Simulation summary

| Crystal | Symmetry | Functional | Result |
|---|---|---|---|
| LuY3S4I4 | Cmm2, orthorhombic | r²SCAN+rVV10 | density 4.44 g/cm³; energy above competing phases 1 meV/atom; cohesive energy 5.04 eV/atom |
| CuBS2 | Pna21, orthorhombic | GGA-PBE | net magnetic moment 0.00 μB per atom |
| Na2Li3Si2H13 | P321 | r²SCAN | volume 10.0 Å³ per atom |
| Ni2O(SO4) | I41/amd, tetragonal | r²SCAN+U | largest altermagnetic splitting 0.54 eV; mean altermagnetic splitting 0.116 eV; lead of the best altermagnetic order over the best other 0.8 meV per magnetic atom |
| SrCrHO2 | P4/mmm, tetragonal | r²SCAN | formation energy -2.14 eV per atom |
| manganese carbodiimide | F222, orthorhombic | r²SCAN | theoretical least direct gap 2.93 eV |
| KSrPt2P2 | P-6m2, hexagonal | r²SCAN | volume 22.9 Å³ per atom |
| LaPt2Al | Cmcm | r²SCAN | net magnetic moment 0.00 μB per atom |
| Cr2F7 | Imma | r²SCAN+U | density 3.27 g/cm³; energy above competing phases 24 meV/atom |
| K2Au2SnS4 | C222, orthorhombic | r²SCAN | shear modulus 5 GPa; Young's modulus 14 GPa |
| LaTaO4 | I41/amd | r²SCAN | shear modulus 36 GPa; Young's modulus 98 GPa |
| cubic perovskite RbMgF3 | Pm-3m | an optimally tuned hybrid (PBE-based) | tuned share of exact exchange at short range 45.1 %; spread of the Wannier function that it's tuned on 0.85 Å² |
| La3Ni2N3 | I4/mmm, tetragonal | GGA-PBE | net magnetic moment 0.00 μB per atom |
| Na2Pb2S3 | C2/c, monoclinic | r²SCAN+rVV10 | density 4.96 g/cm³; energy above competing phases 23 meV/atom; cohesive energy 3.43 eV/atom |
| CoMnSe2 | R3m, rhombohedral | r²SCAN+rVV10 | net magnetic moment 0.00 μB per atom |
| NaNi2O3 | P2/m | r²SCAN+U | volume 9.5 Å³ per atom |